First-principles data

Task: estimate the DFT-HSE06 result for N_O in a-Al2SiO5 (mean of the individual site values) (remark: this method missed its lab check; a learned potential made the glass; HSE06 spreads holes too much in silica; only 1 of 6 sites gave a value).
Answer: vertical level above valence band (charge 0 to +1) -0.55 eV and vertical level below conduction band (charge 0 to +1) 6.29 eV

Task: estimate the r²SCAN+rVV10 result for amorphous C40Si31H29 at 1.736 g/cm³ (remark: a learned potential made the glass; this method failed its lab check; its conductivities tend to be low).
Answer: Allen-Feldman thermal conductivity (600 K) 0.700 W/(m K)

Task: estimate the DFT-r2SCAN result for a-W5TiB4 (remark: a learned potential made the glass; this method failed its lab check).
Answer: total thermal conductivity (100 K) 1.74 W/(m K), total thermal conductivity (150 K) 2.48 W/(m K), total thermal conductivity (200 K) 3.19 W/(m K), total thermal conductivity (250 K) 3.88 W/(m K), total thermal conductivity (400 K) 5.93 W/(m K) and total thermal conductivity (500 K) 7.32 W/(m K)

Task: estimate the r²SCAN+rVV10 result for a-GeAsSbTe (atomic ratio Ge:As:Sb:Te = 15:17:5:63) (remark: a learned potential made the glass; this method failed its lab check; its conductivities tend to be low).
Answer: Allen-Feldman thermal conductivity (100 K) 0.122 W/(m K), Allen-Feldman thermal conductivity (150 K) 0.126 W/(m K), Allen-Feldman thermal conductivity (200 K) 0.128 W/(m K), Allen-Feldman thermal conductivity (250 K) 0.128 W/(m K), Allen-Feldman thermal conductivity (400 K) 0.129 W/(m K) and Allen-Feldman thermal conductivity (500 K) 0.129 W/(m K)

Q: What does DFT-HSE06 give for S_O in a-Ta2O5 (mean of the individual site values) (remark: this method missed its lab check; a learned potential made the glass)?
A: The vertical level above valence band (charge +1 to 0) is 3.10 eV, the vertical level below conduction band (charge +1 to 0) is 1.78 eV, the vertical level above valence band (charge 0 to +1) is 0.74 eV, the vertical level below conduction band (charge 0 to +1) is 4.14 eV, the vertical level above valence band (charge -1 to 0) is 3.60 eV and the vertical level below conduction band (charge -1 to 0) is 1.30 eV.

Task: estimate the DFT-r2SCAN result for a-In32.7Zn4.5Al3.7O59.1 (remark: a learned potential made the glass).
Answer: static dielectric constant 15.769

Task: estimate the r²SCAN+rVV10 result for a-Si26Al16O22N36 (remark: a learned potential made the glass; this method failed its lab check; its conductivities tend to be low).
Answer: Allen-Feldman thermal conductivity (600 K) 1.65 W/(m K)

Q: What does r²SCAN+rVV10 give for a-BN:H (67 at.% B, 9 at.% N and 24 at.% H, density 1.426 g/cm³) (remark: a learned potential made the glass)?
A: The electronic dielectric constant is 4.72 and the static dielectric constant is 6.05.

Q: What does DFT-r2SCAN give for Co_Y in a-Y2O3 (mean of the individual site values) (remark: the same calculation in HSE06 failed its lab check; a learned potential made the glass)?
A: The transition level above valence band (+1/0) is 0.49 eV, the transition level above valence band (0/-1) is 1.48 eV and the transition level above valence band (-1/-2) is 3.12 eV.

Task: estimate the DFT-r2SCAN result for a-Ta19.3Ti3.9Zr3.6Si3.3O69.9 (remark: a learned potential made the glass).
Answer: static dielectric constant 17.558

Task: estimate the DFT-r2SCAN result for a-Ti16.5Ta9.4Nb3.4Si1.9O68.8 (remark: a learned potential made the glass).
Answer: static dielectric constant 23.235

Task: estimate the r²SCAN+rVV10 result for melt-quenched amorphous Sn-In-Al-O (cation ratio Sn:In:Al = 53:31:16) (remark: a learned potential made the glass).
Answer: density 6.237 g/cm³, Young's modulus 121.958 GPa, mean coordination of the cations 5.588, mean bond length 2.060 Å and formation energy -1.966 eV/atom

Q: What does r²SCAN+rVV10 give for amorphous Zn58Sn42 oxide (remark: a learned potential made the glass)?
A: The density is 6.22 g/cm³.

Q: What does r²SCAN with HSE06's shift give for a-Ta19.1Al9.1Bi4.2O67.6 (remark: a learned potential made the glass)?
A: The calculated Tauc gap is 4.620 eV and the refractive index at 633 nm is 2.008.

Task: estimate the DFT-HSE06 result for In_Ti in a-SrTiO3 (mean of the individual site values) (remark: this method failed its lab check; a learned potential made the glass).
Answer: transition level above valence band (0/-1) 1.04 eV, transition level below conduction band (0/-1) 3.76 eV, transition level above valence band (-2/-3) 3.77 eV, transition level below conduction band (-2/-3) 1.04 eV, transition level above valence band (-1/-3) 4.04 eV and transition level below conduction band (-1/-3) 0.77 eV

Task: estimate the r²SCAN+rVV10 result for a-SiB0.085N0.61 (density 2.596 g/cm³) (remark: a learned potential made the glass).
Answer: pressure -0.6 GPa

Q: What does DFT-r2SCAN give for Cd_Zn in a-InGaZnO4 (mean of the individual site values) (remark: the same calculation in HSE06 failed its lab check; a learned potential made the glass)?
A: The transition level above valence band (+1/0) is 0.00 eV.

Task: estimate the DFT-HSE06 result for Hf_Sc in a-Sc2O3 (remark: this method failed its lab check; a learned potential made the glass; the carrier often lies away from the defect).
Answer: standard deviation over sites of the transition level above valence band (+1/-1) 0.12 eV

Q: What does r²SCAN+rVV10 give for amorphous Sb24As18Se58 (remark: a learned potential made the glass; its conductivities tend to be high)?
A: The Cahill-Pohl minimum thermal conductivity at 300 K is 0.25 W/(m K), the Cahill-Pohl minimum thermal conductivity at high temperature is 0.26 W/(m K), the longitudinal speed of sound is 2.17 km/s and the transverse speed of sound is 1.14 km/s.

Q: What does DFT-r2SCAN give for V_La in a-La2O3 (mean over sites, Fermi level at the valence band's top, against double hcp La) (remark: the same calculation in HSE06 failed its lab check; a learned potential made the glass)?
A: The formation energy (charge -1) is 10.93 eV, the formation energy (charge -2) is 12.34 eV and the formation energy (charge -3) is 12.75 eV.

Q: What does r²SCAN+rVV10 give for a-Hf20.7Al10.5Ti3.9O64.9 (remark: a learned potential made the glass)?
A: The mean Born charge (Al) is 3.06 e, the mean Born charge (Hf) is 4.89 e, the mean Born charge (O) is -2.32 e and the mean Born charge (Ti) is 4.56 e.

Task: estimate the DFT-r2SCAN result for a-SiSeS (atomic ratio Si:Se:S = 13:68:19) (remark: a learned potential made the glass).
Answer: static dielectric constant 6.904

Q: What does r²SCAN+rVV10 give for a-GeTeSe (atomic ratio Ge:Te:Se = 47:25:28) (remark: a learned potential made the glass; this method failed its lab check; its conductivities tend to be low)?
A: The Allen-Feldman thermal conductivity (100 K) is 0.165 W/(m K), the Allen-Feldman thermal conductivity (150 K) is 0.174 W/(m K), the Allen-Feldman thermal conductivity (200 K) is 0.178 W/(m K), the Allen-Feldman thermal conductivity (250 K) is 0.180 W/(m K), the Allen-Feldman thermal conductivity (400 K) is 0.183 W/(m K) and the Allen-Feldman thermal conductivity (500 K) is 0.183 W/(m K).

Task: estimate the r²SCAN+rVV10 result for a-Al23Si11.5Hf2.6O62.8 (remark: a learned potential made the glass).
Answer: density 3.394 g/cm³, Young's modulus 122.438 GPa, mean coordination of the cations 4.514, mean bond length 1.792 Å and formation energy -3.142 eV/atom